DFT results

| Formula | Case | Theory | Remark | Result |
|---|---|---|---|---|
| unsupported (101) nanosheet comprising 5 cationic layers of t-ZrO2 (P42/nmc) | indices w.r.t. 3.6×3.6×5.2 Å cell, O swapped for 2 F on both sides, 2× per side per 45 Å² | r²SCAN+rVV10 | not checked against measurements | average bond length of 4-fold coordinated surface O 2.26 Å; average Bader charge on surface O atoms bonded to 4 cations -1.35 e |
| (100) slab in vacuum with 8 cation layers cleaved from bulk rock-salt MgO (space group Fm-3m) | double-sided adsorption, 4 HF per side per (2×2) cell of 35 Å² | r²SCAN+rVV10 | not checked against measurements; it may have no barrier to the lower form; sensitive to the arrangement of H; only metastable | average bond length of 4-fold coordinated O at the surface with the lower vacuum level 2.00 Å; average Bader charge of 4-fold cation-coordinated oxygen at the lower-vacuum-level surface -1.58 e; average bond length of 5-fold coordinated O at the surface with the lower vacuum level 2.08 Å; average Bader charge of 5-fold cation-coordinated oxygen at the lower-vacuum-level surface -1.64 e; average bond length of H2O bonded to 1 cation on the surface with the lower vacuum level 2.03 Å; mean net charge per H2O from Bader analysis (bound to 1 cation, lower-vacuum-level face) -0.04 e |
| free-standing (001) slab of polar orthorhombic (Pca21) Hf0.5Zr0.5O2 with 2 cation layers | c as the polar axis, Hf and Zr alternating plane by plane, 26 Å² slab cell with 1 × (F replacing O on its negative face plus F⁻ added on its positive face) | r²SCAN+rVV10 | not checked against measurements; it may have no barrier to the lower form; only metastable | mean bond length of oxygen with 4 cation neighbours on the positively polarised face 2.17 Å; average Bader charge of 4-fold coordinated O on the positive polar surface -1.35 e |
| free-standing (111) slab of polar orthorhombic (Pca21) HfO2 with 5 cation layers | polar along c, each face carrying 2 NH in place of 2 O per 45 Å² | r²SCAN+rVV10 | not checked against measurements | mean bond length of oxygen with 4 cation neighbours on the positively polarised face 2.18 Å; average Bader charge of 4-fold coordinated O on the positive polar surface -1.35 e |
| freestanding Ga2O3 membrane with (001) faces and 6 cation layers, taken from the β polymorph (C2/m) | indexed on a 12.2 × 3.0 × 5.8 Å cell, 2×1 cell, with 1 × (O replaced by 2 Cl) on each face per 37 Å² cell | r²SCAN+rVV10 | not checked against measurements | average bond length of 4-fold coordinated surface O 2.01 Å; average Bader charge on surface O atoms bonded to 4 cations -1.31 e |
| free-standing Al2O3(001) (θ parent phase, C2/m, thickness of 6 cation layers) | indexed on a 11.8 × 2.9 × 5.6 Å cell, 2×1 cell, with 1 × (O replaced by 2 F) on each face per 34 Å² cell | r²SCAN+rVV10 | not checked against measurements | average bond length of 4-fold coordinated surface O 1.94 Å; average Bader charge on surface O atoms bonded to 4 cations -1.68 e |
| free-standing (0001) film of 5 cation layers cut from layered hexagonal (P63/mmc) ZnO | indexed with a = 3.4 Å, b = 3.4 Å, c = 4.4 Å, no adsorbates | r²SCAN+rVV10 | not checked against measurements | average bond length of 4-fold coordinated surface O 2.04 Å; average Bader charge on surface O atoms bonded to 4 cations -1.26 e |